Relaxed structures from a DFT study of interstitial Na at the threading edge (a-type) dislocation in AlN (P63mc)

They can include metastable forms and reference structures, such as a clean host or a free molecule. Learned potentials proposed many of the starting structures, and made any amorphous part.

The defect in the perfect supercell (Al336N336Na, charge -1), relaxed in r2SCAN:
673
Lattice="17.088 -18.8346 0 20.1949 18.8346 0 0 0 9.9566" pbc="T T T"
Al 17.086 -17.049 0.018
Al 14.005 -11.661 0.01
Al 20.165 -11.661 0.014
N 15.335 -14.354 1.753
N 18.772 -14.396 1.815
N 21.862 -14.306 1.842
N 17.081 -11.441 1.774
N 1.575 -1.065 1.832
N 17.124 -17.214 1.855
N 10.88 -11.658 1.888
N 20.151 -11.664 1.907
N 14.011 -11.647 1.904
N 23.305 -11.641 1.883
N 9.322 -8.97 1.886
N 12.423 -8.957 1.887
N 21.746 -8.959 1.886
N 24.856 -8.96 1.884
N 15.513 -8.901 1.882
N 18.659 -8.903 1.881
N 7.77 -6.284 1.884
N 10.871 -6.271 1.885
N 23.303 -6.27 1.885
N 26.408 -6.275 1.885
N 29.512 -6.282 1.884
N 13.969 -6.248 1.883
N 17.087 -6.247 1.883
N 20.205 -6.248 1.883
N 6.22 -3.602 1.881
N 9.321 -3.586 1.883
N 12.422 -3.574 1.884
N 15.532 -3.57 1.884
N 18.644 -3.57 1.884
N 21.753 -3.573 1.885
N 24.855 -3.583 1.885
N 27.959 -3.589 1.884
N 31.063 -3.598 1.883
N 4.668 -0.923 1.879
N 7.771 -0.9 1.881
N 10.874 -0.891 1.883
N 13.98 -0.888 1.884
N 17.088 -0.887 1.885
N 20.197 -0.888 1.885
N 23.303 -0.891 1.885
N 26.407 -0.897 1.885
N 29.51 -0.903 1.883
N 32.611 -0.917 1.88
N 35.717 -0.943 1.884
N 3.118 1.755 1.884
N 6.223 1.792 1.88
N 9.326 1.796 1.881
N 12.429 1.798 1.884
N 15.535 1.799 1.885
N 18.642 1.799 1.885
N 21.749 1.797 1.885
N 24.854 1.795 1.885
N 27.957 1.791 1.884
N 31.059 1.785 1.881
N 34.162 1.759 1.882
N 7.8 4.491 1.878
N 10.885 4.489 1.882
N 13.984 4.487 1.884
N 17.089 4.485 1.885
N 20.195 4.484 1.885
N 23.3 4.483 1.885
N 26.403 4.483 1.885
N 29.499 4.483 1.883
N 32.577 4.479 1.884
N 9.323 7.181 1.883
N 12.428 7.176 1.884
N 15.533 7.172 1.884
N 18.641 7.171 1.885
N 21.748 7.17 1.885
N 24.856 7.17 1.885
N 27.964 7.172 1.885
N 10.873 9.867 1.884
N 13.978 9.861 1.884
N 17.085 9.856 1.884
N 20.194 9.854 1.883
N 23.303 9.854 1.883
N 26.412 9.856 1.884
N 15.529 12.545 1.883
N 18.636 12.535 1.881
N 21.749 12.533 1.88
N 24.862 12.533 1.881
N 17.079 15.224 1.881
N 20.186 15.199 1.876
N 23.318 15.194 1.876
Al 20.363 -15.185 2.361
Al 1.553 0.668 2.351
Al 13.934 -15.27 2.455
Al 12.462 -12.554 2.469
Al 18.435 -12.586 2.518
Al 15.682 -12.54 2.512
Al 21.726 -12.518 2.467
Al 10.883 -9.867 2.475
Al 13.992 -9.86 2.471
Al 20.173 -9.869 2.468
Al 23.295 -9.853 2.474
Al 26.404 -9.861 2.473
Al 17.086 -9.768 2.459
Al 9.326 -7.179 2.474
Al 12.429 -7.169 2.473
Al 21.743 -7.168 2.473
Al 24.852 -7.17 2.474
Al 27.958 -7.175 2.474
Al 15.525 -7.136 2.474
Al 18.649 -7.136 2.474
Al 4.675 -4.514 2.471
Al 7.774 -4.493 2.472
Al 10.876 -4.482 2.473
Al 13.977 -4.467 2.475
Al 17.088 -4.465 2.474
Al 20.198 -4.466 2.475
Al 23.301 -4.479 2.474
Al 26.406 -4.483 2.474
Al 29.511 -4.488 2.474
Al 3.139 -1.862 2.468
Al 6.225 -1.808 2.469
Al 9.324 -1.794 2.472
Al 12.427 -1.786 2.474
Al 15.534 -1.783 2.475
Al 18.642 -1.783 2.475
Al 21.75 -1.785 2.475
Al 24.855 -1.791 2.475
Al 27.959 -1.795 2.474
Al 31.062 -1.802 2.472
Al 34.164 -1.812 2.469
Al 4.672 0.876 2.467
Al 7.774 0.894 2.469
Al 10.876 0.9 2.473
Al 13.981 0.903 2.474
Al 17.088 0.903 2.475
Al 20.196 0.903 2.475
Al 23.303 0.9 2.475
Al 26.408 0.897 2.474
Al 29.513 0.893 2.472
Al 32.616 0.881 2.468
Al 35.75 0.887 2.458
Al 6.264 3.591 2.469
Al 9.336 3.59 2.472
Al 12.432 3.591 2.474
Al 15.535 3.591 2.475
Al 18.642 3.59 2.475
Al 21.749 3.589 2.475
Al 24.855 3.588 2.475
Al 27.957 3.586 2.474
Al 31.051 3.584 2.473
Al 7.763 6.287 2.469
Al 10.872 6.282 2.472
Al 13.979 6.279 2.474
Al 17.087 6.278 2.474
Al 20.195 6.276 2.474
Al 23.304 6.276 2.474
Al 26.414 6.276 2.474
Al 29.526 6.276 2.473
Al 12.423 8.969 2.474
Al 15.53 8.965 2.474
Al 18.639 8.963 2.474
Al 21.749 8.962 2.473
Al 24.86 8.962 2.474
Al 27.97 8.963 2.474
Al 17.082 11.649 2.473
Al 20.193 11.647 2.471
Al 23.305 11.646 2.471
Al 26.417 11.646 2.473
Al 13.976 11.655 2.473
Al 15.527 14.34 2.472
Al 18.63 14.327 2.47
Al 21.749 14.325 2.466
Al 20.172 16.986 2.462
Al 16.961 -14.573 2.567
Na 18.51 -16.142 3.196
N 20.202 -15.248 4.339
N 1.558 0.852 4.348
N 13.971 -15.245 4.368
N 12.411 -12.548 4.372
N 18.671 -12.494 4.45
N 21.758 -12.548 4.369
N 10.871 -9.86 4.377
N 23.303 -9.856 4.375
N 26.408 -9.862 4.373
N 13.966 -9.832 4.373
N 17.084 -9.827 4.368
N 20.203 -9.835 4.37
N 9.322 -7.174 4.374
N 12.423 -7.157 4.374
N 21.751 -7.157 4.373
N 24.855 -7.169 4.374
N 27.959 -7.175 4.374
N 15.531 -7.144 4.373
N 18.643 -7.145 4.373
N 4.668 -4.501 4.37
N 7.772 -4.49 4.372
N 10.874 -4.477 4.373
N 13.979 -4.466 4.374
N 17.088 -4.463 4.373
N 20.197 -4.466 4.374
N 23.302 -4.475 4.374
N 26.407 -4.483 4.374
N 29.511 -4.489 4.373
N 3.116 -1.819 4.367
N 6.223 -1.806 4.369
N 9.324 -1.793 4.372
N 12.427 -1.785 4.373
N 15.534 -1.781 4.374
N 18.642 -1.781 4.374
N 21.749 -1.784 4.375
N 24.854 -1.79 4.374
N 27.958 -1.796 4.373
N 31.061 -1.802 4.372
N 34.163 -1.814 4.37
N 4.681 0.878 4.369
N 7.775 0.894 4.369
N 10.877 0.901 4.372
N 13.982 0.904 4.374
N 17.088 0.905 4.374
N 20.195 0.904 4.375
N 23.301 0.901 4.375
N 26.406 0.897 4.374
N 29.508 0.892 4.372
N 32.609 0.886 4.368
N 35.706 0.869 4.371
N 6.222 3.586 4.368
N 9.326 3.589 4.372
N 12.43 3.591 4.373
N 15.535 3.591 4.374
N 18.641 3.591 4.375
N 21.748 3.59 4.375
N 24.853 3.588 4.375
N 27.956 3.585 4.374
N 31.057 3.582 4.373
N 7.771 6.282 4.369
N 10.874 6.28 4.372
N 13.98 6.279 4.373
N 17.087 6.278 4.374
N 20.194 6.277 4.374
N 23.301 6.277 4.374
N 26.407 6.276 4.374
N 29.51 6.277 4.374
N 12.425 8.968 4.373
N 15.531 8.966 4.373
N 18.639 8.964 4.373
N 21.748 8.963 4.373
N 24.856 8.964 4.374
N 27.963 8.966 4.375
N 20.193 11.649 4.371
N 23.304 11.649 4.372
N 13.976 11.654 4.373
N 17.083 11.65 4.372
N 26.413 11.651 4.373
N 15.527 14.339 4.372
N 18.635 14.334 4.37
N 21.749 14.333 4.367
N 20.193 17.018 4.364
N 17.064 -15.249 4.455
N 15.48 -12.492 4.459
Al 34.166 1.793 4.947
Al 17.03 -17.083 5.01
Al 15.513 -14.305 4.982
Al 18.632 -14.271 5.012
Al 21.748 -14.341 4.955
Al 10.871 -11.658 4.963
Al 23.303 -11.653 4.959
Al 13.945 -11.621 4.98
Al 17.074 -11.636 4.968
Al 20.212 -11.623 4.97
Al 9.323 -8.97 4.965
Al 12.423 -8.953 4.964
Al 21.747 -8.953 4.962
Al 24.852 -8.963 4.963
Al 15.525 -8.949 4.955
Al 18.644 -8.95 4.954
Al 7.771 -6.283 4.963
Al 10.873 -6.272 4.963
Al 13.977 -6.264 4.964
Al 17.087 -6.262 4.962
Al 20.196 -6.263 4.964
Al 23.301 -6.27 4.963
Al 26.406 -6.276 4.963
Al 29.512 -6.28 4.963
Al 6.219 -3.598 4.96
Al 9.322 -3.587 4.962
Al 12.426 -3.579 4.963
Al 15.533 -3.576 4.963
Al 18.642 -3.576 4.964
Al 21.75 -3.579 4.964
Al 24.855 -3.584 4.964
Al 27.96 -3.588 4.963
Al 31.065 -3.592 4.962
Al 1.554 -0.923 4.961
Al 4.668 -0.914 4.957
Al 7.77 -0.899 4.96
Al 10.874 -0.893 4.962
Al 13.98 -0.89 4.963
Al 17.088 -0.889 4.964
Al 20.196 -0.89 4.964
Al 23.303 -0.892 4.964
Al 26.408 -0.896 4.963
Al 29.513 -0.899 4.962
Al 32.618 -0.902 4.96
Al 35.718 -0.915 4.952
Al 3.137 1.763 4.976
Al 6.223 1.792 4.957
Al 9.323 1.796 4.96
Al 12.428 1.798 4.963
Al 15.534 1.798 4.964
Al 18.642 1.798 4.964
Al 21.749 1.797 4.964
Al 24.856 1.795 4.964
Al 27.962 1.793 4.963
Al 31.066 1.792 4.96
Al 7.771 4.49 4.959
Al 10.876 4.488 4.962
Al 13.981 4.487 4.963
Al 17.088 4.486 4.964
Al 20.195 4.485 4.964
Al 23.303 4.484 4.964
Al 26.409 4.483 4.964
Al 29.514 4.484 4.963
Al 32.616 4.494 4.952
Al 9.319 7.179 4.961
Al 12.425 7.176 4.963
Al 15.533 7.174 4.963
Al 18.641 7.172 4.963
Al 21.749 7.171 4.964
Al 24.857 7.171 4.964
Al 27.964 7.172 4.964
Al 10.871 9.867 4.963
Al 13.977 9.863 4.963
Al 17.085 9.86 4.963
Al 20.194 9.858 4.962
Al 23.304 9.858 4.963
Al 26.412 9.859 4.964
Al 15.53 12.549 4.962
Al 18.638 12.545 4.961
Al 21.749 12.543 4.96
Al 24.86 12.543 4.962
Al 17.081 15.235 4.96
Al 20.192 15.229 4.956
Al 23.306 15.225 4.958
N 34.17 1.781 6.845
N 32.607 4.492 6.85
N 17.085 -17.068 6.884
N 15.519 -14.345 6.878
N 18.653 -14.345 6.887
N 21.757 -14.344 6.854
N 10.865 -11.656 6.865
N 23.308 -11.652 6.86
N 13.95 -11.632 6.879
N 17.086 -11.631 6.869
N 20.213 -11.635 6.872
N 9.318 -8.967 6.864
N 12.419 -8.953 6.866
N 21.752 -8.954 6.864
N 24.857 -8.963 6.863
N 15.52 -8.944 6.851
N 18.651 -8.944 6.851
N 7.767 -6.281 6.862
N 10.87 -6.27 6.863
N 13.975 -6.261 6.863
N 17.087 -6.26 6.861
N 20.199 -6.261 6.862
N 23.304 -6.269 6.863
N 26.408 -6.275 6.863
N 29.513 -6.281 6.863
N 6.216 -3.595 6.859
N 9.32 -3.585 6.862
N 12.424 -3.577 6.863
N 15.533 -3.575 6.863
N 18.642 -3.575 6.863
N 21.751 -3.577 6.863
N 24.856 -3.583 6.863
N 27.961 -3.588 6.863
N 31.066 -3.594 6.861
N 1.556 -0.92 6.86
N 4.665 -0.908 6.855
N 7.769 -0.898 6.86
N 10.873 -0.892 6.862
N 13.98 -0.889 6.863
N 17.088 -0.888 6.863
N 20.196 -0.889 6.864
N 23.303 -0.892 6.864
N 26.408 -0.896 6.863
N 29.513 -0.9 6.862
N 32.618 -0.906 6.859
N 35.724 -0.914 6.853
N 3.111 1.781 6.859
N 6.218 1.791 6.855
N 9.322 1.796 6.86
N 12.428 1.798 6.862
N 15.534 1.799 6.863
N 18.642 1.798 6.864
N 21.749 1.797 6.864
N 24.855 1.795 6.864
N 27.959 1.792 6.862
N 31.064 1.79 6.86
N 7.774 4.489 6.857
N 10.877 4.488 6.861
N 13.982 4.487 6.863
N 17.088 4.485 6.863
N 20.195 4.484 6.864
N 23.301 4.484 6.864
N 26.406 4.483 6.863
N 29.508 4.484 6.863
N 9.322 7.178 6.861
N 12.427 7.176 6.862
N 15.533 7.173 6.863
N 18.641 7.172 6.863
N 21.748 7.171 6.863
N 24.855 7.171 6.863
N 27.959 7.173 6.864
N 10.873 9.867 6.863
N 13.979 9.863 6.863
N 17.086 9.859 6.862
N 20.194 9.857 6.862
N 23.302 9.857 6.862
N 26.409 9.86 6.863
N 15.531 12.548 6.862
N 18.639 12.543 6.86
N 21.748 12.543 6.859
N 24.858 12.544 6.86
N 17.084 15.234 6.86
N 20.193 15.228 6.855
N 23.305 15.226 6.855
Al 13.963 -15.253 7.429
Al 17.08 -15.25 7.448
Al 20.204 -15.249 7.446
Al 15.523 -12.532 7.432
Al 18.643 -12.53 7.447
Al 17.085 -9.834 7.428
Al 15.531 -7.161 7.449
Al 18.642 -7.161 7.449
Al 4.665 -4.497 7.448
Al 3.114 -1.812 7.438
Al 6.218 -1.801 7.448
Al 34.171 -1.803 7.449
Al 7.769 0.896 7.449
Al 32.621 0.894 7.448
Al 6.219 3.589 7.439
Al 9.323 3.59 7.448
Al 31.068 3.588 7.449
Al 20.194 11.651 7.45
Al 18.637 14.339 7.447
Al 21.748 14.338 7.447
Al 20.185 17.026 7.44
Al 12.425 -12.552 7.464
Al 21.745 -12.541 7.453
Al 10.877 -9.865 7.455
Al 13.977 -9.851 7.463
Al 20.193 -9.852 7.461
Al 23.297 -9.859 7.451
Al 26.405 -9.863 7.452
Al 9.324 -7.177 7.453
Al 12.427 -7.167 7.454
Al 21.747 -7.166 7.454
Al 24.852 -7.171 7.452
Al 27.959 -7.175 7.452
Al 7.771 -4.489 7.451
Al 10.874 -4.481 7.452
Al 13.98 -4.474 7.452
Al 17.087 -4.473 7.452
Al 20.195 -4.474 7.453
Al 23.301 -4.479 7.453
Al 26.407 -4.483 7.453
Al 29.513 -4.486 7.452
Al 9.322 -1.793 7.451
Al 12.427 -1.788 7.452
Al 15.534 -1.786 7.453
Al 18.642 -1.786 7.453
Al 21.749 -1.787 7.453
Al 24.855 -1.791 7.453
Al 27.961 -1.794 7.452
Al 31.067 -1.797 7.45
Al 1.553 0.88 7.459
Al 4.667 0.888 7.45
Al 10.874 0.9 7.451
Al 13.981 0.902 7.452
Al 17.088 0.902 7.453
Al 20.195 0.902 7.454
Al 23.303 0.9 7.453
Al 26.409 0.898 7.453
Al 29.516 0.896 7.451
Al 35.715 0.884 7.461
Al 12.428 3.59 7.451
Al 15.534 3.59 7.453
Al 18.642 3.59 7.453
Al 21.749 3.589 7.453
Al 24.856 3.588 7.453
Al 27.962 3.587 7.452
Al 7.765 6.284 7.45
Al 10.872 6.281 7.451
Al 13.979 6.279 7.452
Al 17.087 6.278 7.453
Al 20.195 6.277 7.453
Al 23.303 6.276 7.453
Al 26.411 6.276 7.453
Al 29.518 6.278 7.455
Al 12.424 8.969 7.452
Al 15.531 8.966 7.452
Al 18.64 8.965 7.452
Al 21.749 8.964 7.452
Al 24.858 8.964 7.452
Al 27.966 8.965 7.453
Al 13.977 11.656 7.452
Al 17.084 11.653 7.451
Al 23.304 11.65 7.45
Al 26.413 11.652 7.451
Al 15.53 14.344 7.451
N 13.942 -15.272 9.305
N 17.086 -15.261 9.338
N 20.231 -15.264 9.333
N 15.536 -12.542 9.319
N 18.635 -12.55 9.334
N 21.745 -12.542 9.35
N 17.087 -9.804 9.303
N 15.531 -7.147 9.347
N 18.644 -7.147 9.347
N 4.669 -4.502 9.346
N 7.772 -4.49 9.35
N 3.125 -1.825 9.332
N 6.222 -1.805 9.347
N 9.324 -1.794 9.35
N 31.062 -1.803 9.349
N 34.17 -1.808 9.347
N 4.674 0.881 9.347
N 7.774 0.894 9.348
N 32.613 0.884 9.346
N 35.718 0.881 9.346
N 6.235 3.583 9.335
N 9.329 3.589 9.347
N 31.057 3.583 9.347
N 20.193 11.649 9.349
N 23.304 11.649 9.35
N 17.083 11.65 9.35
N 15.528 14.34 9.35
N 18.635 14.333 9.346
N 21.749 14.334 9.346
N 20.183 17.015 9.335
N 12.432 -12.557 9.364
N 10.877 -9.864 9.354
N 13.984 -9.853 9.361
N 20.188 -9.855 9.36
N 23.3 -9.856 9.35
N 26.406 -9.862 9.351
N 9.323 -7.176 9.352
N 12.427 -7.166 9.353
N 21.748 -7.165 9.353
N 24.854 -7.17 9.352
N 27.959 -7.175 9.352
N 10.875 -4.48 9.352
N 13.979 -4.468 9.351
N 17.088 -4.464 9.351
N 20.197 -4.467 9.351
N 23.301 -4.478 9.353
N 26.406 -4.483 9.352
N 29.511 -4.489 9.351
N 12.428 -1.785 9.351
N 15.534 -1.781 9.352
N 18.642 -1.781 9.352
N 21.749 -1.784 9.352
N 24.854 -1.791 9.352
N 27.959 -1.796 9.351
N 1.569 0.864 9.351
N 10.877 0.9 9.35
N 13.982 0.904 9.352
N 17.088 0.905 9.352
N 20.195 0.904 9.353
N 23.301 0.901 9.353
N 26.406 0.897 9.352
N 29.51 0.892 9.35
N 12.43 3.591 9.351
N 15.535 3.591 9.352
N 18.641 3.591 9.353
N 21.748 3.59 9.353
N 24.853 3.588 9.352
N 27.957 3.585 9.351
N 7.766 6.283 9.351
N 10.873 6.281 9.351
N 13.979 6.279 9.352
N 17.087 6.278 9.352
N 20.194 6.277 9.352
N 23.302 6.276 9.353
N 26.41 6.276 9.353
N 29.517 6.277 9.354
N 12.424 8.969 9.351
N 15.531 8.966 9.351
N 18.639 8.964 9.351
N 21.748 8.963 9.351
N 24.857 8.964 9.352
N 27.965 8.965 9.352
N 13.976 11.655 9.351
N 26.414 11.65 9.35
Al 15.499 -14.355 9.878
Al 18.651 -14.358 9.916
Al 21.774 -14.335 9.901
Al 10.885 -11.661 9.948
Al 17.082 -11.606 9.895
Al 23.294 -11.65 9.942
Al 9.327 -8.973 9.943
Al 12.433 -8.966 9.947
Al 21.739 -8.964 9.945
Al 24.85 -8.964 9.941
Al 15.536 -8.947 9.94
Al 18.635 -8.947 9.94
Al 7.772 -6.285 9.941
Al 10.876 -6.276 9.942
Al 13.979 -6.265 9.941
Al 17.087 -6.263 9.939
Al 20.195 -6.264 9.941
Al 23.299 -6.274 9.942
Al 26.405 -6.276 9.941
Al 29.512 -6.28 9.941
Al 6.219 -3.598 9.937
Al 9.322 -3.588 9.94
Al 12.426 -3.58 9.941
Al 15.533 -3.577 9.941
Al 18.642 -3.577 9.941
Al 21.749 -3.579 9.942
Al 24.854 -3.585 9.942
Al 27.96 -3.588 9.941
Al 31.065 -3.592 9.94
Al 1.556 -0.946 9.893
Al 4.665 -0.912 9.933
Al 7.77 -0.9 9.937
Al 10.874 -0.893 9.94
Al 13.98 -0.89 9.941
Al 17.088 -0.89 9.942
Al 20.196 -0.89 9.942
Al 23.303 -0.892 9.942
Al 26.409 -0.896 9.942
Al 29.514 -0.899 9.94
Al 32.619 -0.904 9.937
Al 35.725 -0.904 9.943
Al 3.112 1.781 9.932
Al 6.218 1.793 9.933
Al 9.323 1.796 9.938
Al 12.428 1.798 9.94
Al 15.534 1.798 9.942
Al 18.642 1.798 9.942
Al 21.749 1.796 9.942
Al 24.856 1.795 9.942
Al 27.962 1.793 9.941
Al 31.068 1.792 9.938
Al 34.172 1.789 9.938
Al 7.776 4.489 9.934
Al 10.877 4.488 9.939
Al 13.981 4.487 9.941
Al 17.088 4.486 9.942
Al 20.195 4.485 9.942
Al 23.303 4.484 9.942
Al 26.41 4.483 9.942
Al 29.515 4.483 9.941
Al 32.62 4.479 9.943
Al 9.317 7.179 9.94
Al 12.425 7.176 9.941
Al 15.532 7.174 9.942
Al 18.641 7.172 9.942
Al 21.75 7.171 9.942
Al 24.859 7.171 9.942
Al 27.968 7.172 9.943
Al 10.87 9.867 9.941
Al 13.977 9.863 9.941
Al 17.085 9.86 9.941
Al 20.194 9.858 9.94
Al 23.304 9.857 9.941
Al 26.414 9.858 9.941
Al 18.637 12.544 9.938
Al 21.749 12.543 9.938
Al 24.861 12.542 9.938
Al 15.53 12.55 9.94
Al 17.083 15.238 9.938
Al 20.189 15.227 9.934
Al 23.309 15.223 9.933
